Calculated properties

The reaction In (adatom) + Si (top layer) → In (top layer) + Si (adatom) (incorporation of an adatom) on clean Si(001)-2×1, strained by +1.5% in its plane (2.44 nm² cell) was studied in HSE06-D3(BJ)//r2SCAN+rVV10 (remark: not checked against measurements; includes a change in the dimers' buckling and spins), where its incorporation energy (negative if favourable) equals 0.41 eV. Within RPBE//r2SCAN+rVV10, the reaction Bi (adatom) + Si (top layer) → Bi (top layer) + Si (adatom) (incorporation of an adatom) on clean Si(001)-2×1, strained by +1.5% in its plane (2.44 nm² cell) (remark: not checked against measurements; includes a change in the dimers' buckling and spins; includes a rearrangement of the surface) is found to have an incorporation energy (negative if favourable) of 0.17 eV. The reaction P (adatom) + Si (top layer) → P (top layer) + Si (adatom) (incorporation of an adatom) on clean Si(001)-2×1, strained by −3.0% in its plane (2.22 nm² cell) was studied in HSE06-D3(BJ)//r2SCAN+rVV10 (remark: not checked against measurements), where its incorporation energy (negative if favourable) equals -0.47 eV. The reaction N (adatom) + Si (top layer) → N (top layer) + Si (adatom) (incorporation of an adatom) on clean (001) surface of silicon with 2×1 periodicity (2.36 nm² cell) was studied in rev-vdW-DF2//r2SCAN+rVV10 (remark: not checked against measurements), where its incorporation energy (negative if favourable) equals -0.34 eV.